First-principles data

## surface Si vacancy on Si-terminated HfSi(100) (FeB structure), without reconstruction, thermodynamically most stable termination
RPBE results
remark: not checked against measurements; its lowest form is 2 × Si vacancy plus Si adatom; this ideal face wouldn't be stable in equilibrium
300 °C effective formation energy referred to the bulk crystal at stoichiometry: 0.08 eV

## surface Al vacancy on Al-terminated OsAl(111) (CsCl structure), without reconstruction, thermodynamically most stable termination
RPBE results
remark: not checked against measurements; its lowest form is Os vacancy plus Os on Al's site; this ideal face wouldn't be stable in equilibrium; uses lower magnetic states in which it wasn't relaxed
300 °C effective formation energy referred to the bulk crystal at stoichiometry: -0.01 eV